Crystal	Space group	Case	Theory	Remark	Shortest In-P bond length at the In core [Å]	Length of the most extended indium–phosphorus bond at the indium core [Å]	d(In-In) at the In core [Å]
InP	F-43m	30° Shockley partial, Burgers vector 1/6⟨112⟩, line along ⟨110⟩, glide plane (111), core structure: glide set, with its core atoms paired along the line, dipole array with cores 20 Å apart	r²SCAN	not checked against measurements	2.51	2.65	2.80